Simulation summary

At the r²SCAN level, rhombohedral C3Si7 in R3m shows a DOS near EF (about ±0.2 eV) of 0.157 states/eV per atom.